DFT results

| Formula | System | Method | Remark | Formation energy (against SiH4(g) and H2(g)) [eV] |
|---|---|---|---|---|
| SiH3SiH2(ad) on a Rh(111) slab preloaded with 1.9 acac ligands per nm² | 1.57 nm² cell, acac: acetylacetonate | optB88-vdW//rev-vdW-DF2 | the same calculation in rev-vdW-DF2 missed its lab check on clean surfaces; a bond is so stretched that an adsorbate may be little more than its pieces; an adsorbed state may be short-lived | -3.53 |